Computed values

Within GGA-PBE, Ag is found to have an average Fermi velocity of 13.90 10⁵ m/s, a VRH shear modulus G of 27.85 GPa, a Hill-averaged Young's modulus of 75.82 GPa, a single-crystal elastic constant C11 of 111.2 GPa, a single-crystal elastic constant C12 of 81.13 GPa and a single-crystal elastic constant C44 of 42.03 GPa. When it is measured, the shear modulus is 28 GPa (fcc), the Young's modulus is 82.7 GPa (fcc), the C11 is 120 GPa (fcc, single crystal, 298 K), the C12 is 91.5 GPa (single crystal, 293 K, ultrasonic) and the C44 is 46.1 GPa (A1, single crystal, 298 K, adiabatic).
Within SevenNet-l3i5 (machine-learned potential), Mg₂HfZrSi₂ in P3̄m1, #164 is found to have a VRH shear modulus G of 23.09 GPa, a Hill-averaged Young's modulus of 63.21 GPa, a single-crystal elastic constant C11 of 101.2 GPa, a single-crystal elastic constant C12 of 81.44 GPa, a single-crystal elastic constant C13 of 58.92 GPa and a single-crystal elastic constant C33 of 119.6 GPa.
AlLuO₃ in P3m1, #156 was studied in HSE, where its calculated lowest direct band-gap energy E_dir equals 4.896 eV.
Ag₂GeO₃ in Cmc2₁, #36 was studied in GGA-PBEsol, where its formation enthalpy equals -0.86 eV per atom.
BiSb in F4̄3m, #216 was studied in PBE+D3(BJ), where its average volume per atom equals 44.4 Å³/atom.
GeSiO4 in P21 (at 6 GPa) was studied in MACE-MPA-0 (machine-learned potential), where its average volume per atom equals 12.7 Å³/atom.
Within GGA-PBEsol, CuSn₃ in C2/m, #12 (under 2 GPa pressure) is found to have a calculated E_gap of 0.00 eV.
GaAl₂P₂N in P3m1, #156 was studied in GGA-PBE, where its K0 equals 95 GPa.
Within DFT-LDA, ordered Mo₃Al₀.₅Ga₀.₅ in Pm3̄, #200 is found to have a mean density of states in a window of roughly ±0.2 eV centred on EF of 0.422 states/eV per atom.
Within GGA-PBE, PbNiCo₂O₄ in P2/m, #10 is found to have a mean density of states in a window of roughly ±0.2 eV centred on EF of 0.426 states/eV per atom.
LiPd₄PBi₂ in P4/mmm, #123 was studied in MACE-MPA-0 (machine-learned potential), where its lowest optical-branch frequency at the BZ center (negative for an imaginary mode) equals -94.60 cm^-1.
Within MACE-MPA-0 (machine-learned potential), K₅Sr₂As₃ in I4/mmm, #139 is found to have an average volume per atom of 35.9 Å³/atom.